Computed values

cubic TaCo2 (Fd-3m), at 6 GPa
functional: GGA-PBEsol
a-axis lattice constant: 6.597 angstrom
theoretical density: 13.83 g/cc
average nearest-neighbor distance: 2.466 angstrom
minimum first-shell distance around Ta: 2.735 angstrom
longest Ta–X distance (X = first-shell neighbor): 2.856 angstrom
volume change: -2.089 %
experimental value: TaCo2 (C15, Fd-3m) at ambient pressure: a = 6.752 Å; TaCo2 (α, MgZn2 type, P63/mmc) at ambient pressure: density 12.73 g/cm³ (X-ray density, X-ray diffraction)